DFT results

LDA run on monoclinic (P21/c) ZrO2 with Y on 6.25% and Ge on 3.12% of cation sites and compensating vacancies on 1.56% of O sites, fully relaxed, single Zr29Y2GeO63 SQS (remark: not checked against measurements) finished: shortest edge length of the pseudo-cubic unit cell = 5.116 angstrom, intermediate pseudocubic lattice constant = 5.181 angstrom, length of the longest pseudocubic cell edge = 5.259 angstrom
PBEsol run on monoclinic P21/c HfO2 with 3.12% cation-site Mg doping and 1.56% of O sites vacant for charge compensation, ε_xx = ε_yy = +3% referred to the polar phase's (001) plane, this phase's own lowest-energy orientation, one SQS realization, Hf31MgO63 (remark: not checked against measurements) finished: shortest edge length of the pseudo-cubic unit cell = 5.077 angstrom, intermediate pseudocubic lattice constant = 5.166 angstrom, length of the longest pseudocubic cell edge = 5.377 angstrom